Simulation summary

compound & space group & functional & calculated band gap [eV] \\
\hline
ScNb$_2$VB$_4$ & P1 & PBE & 0.00 \\